According to r2SCAN+rVV10, a bilayer of GaSe-type GaInTe2 (Te-Ga-In-Te from the bottom) with its upper layer shifted 1/6 of the cell's long diagonal from AbbA AccA stacking (sites lettered from the bottom, anions in capitals, AbbA BaaB is at 1/3) (remark: not checked against measurements) has a stacking energy relative to AbbA BaaB of 56.53 meV per unit cell, a distance from the top atomic plane of the lower layer to the bottom atomic plane of the upper layer of 3.931 Å and a ΔV (top vacuum − bottom vacuum) of -215.9 mV.